We ran r²SCAN on SnWO5 (I4mm) and found that its average electron effective mass is 1.34 m_e.